{"formula": "bare AlN(10-10)", "case": "ordered monolayer of the thiol C11H24OS (R-SH → RS* + H*, R = 11-hydroxyundecyl, H* on a surface anion)", "xc": "r²SCAN+rVV10 on rev-vdW-DF2 geometries", "remark": "not checked against measurements; a small difference, which magnifies errors", "energy change per molecule added on taking the packing density from 2.59 to 3.24 per nm² (negative if energy is released) [eV]": -3.8, "energy change per molecule added on taking the packing density from 3.24 to 4.32 per nm² (negative if energy is released) [eV]": -4.3}